We ran r2SCAN on TlAlV₂O₈ in C2/m and found that its high-frequency dielectric constant is 4.28, its min ω_opt(Γ) is 100 cm-1, its wavenumber of the highest vibrational mode at the Brillouin zone center with TO–LO splitting is 1037 cm-1, its lowest polar phonon frequency is 100 cm-1 and its Δn(0) is 0.71. When Ba2IrNbO6 in Fm-3m is calculated with PET-MAD, harmonic (on a structure that the potential relaxed and DFT didn't), the lowest Γ-point optical phonon frequency from a machine-learned potential (negative if imaginary) is 123 cm-1, the highest zone-centre mode wavenumber from an ML force field neglecting LO/TO splitting is 756 cm-1, the lowest cell-doubling zone-boundary phonon frequency (MLIP, imaginary modes shown as negative) is 89 cm-1, the frequency of the most unstable phonon mode with a machine-learned interatomic potential (negative, or 0 if all modes are stable) is 0 cm-1, the highest phonon wavenumber calculated with a machine-learning force field is 770 cm-1 and the ⟨ω_ph⟩ (ML potential) is 309 cm-1. We ran PBEsol, quasi-harmonic to first order on ZnAl7 in Fm-3m and found that its α_L (directional mean, 300 K, PBEsol) is 22.1 ppm/°C and its thermodynamic Gruneisen parameter γ_th from PBEsol at T = 300 K is 2.16. We ran r2SCAN on RePCl in P21/c and found that its density ρ is 7.42 g/cm3, its energy above the convex hull of competing phases is 180 meV/atom and its atomisation energy per atom is 4.53 eV atom⁻¹. We ran PBEsol on LaCdZn in P6̄m2 and found that its density ρ is 7.45 g/cm3 and its DOS at the Fermi level is 0.78 per eV per atom. When Mg2GaTaO6 in R3 is calculated with DD-r²SCANH with spin-orbit coupling, the calculated band-gap energy is 6.99 eV. We ran r²SCAN+rVV10 on Lu2AgCuTe4 in P2/m and found that its ΔE_f is -0.97 eV atom⁻¹. We ran r²SCAN, from the optical spectrum on YMgIn in P6̄2m and found that its intraband plasma frequency is 1.69 eV.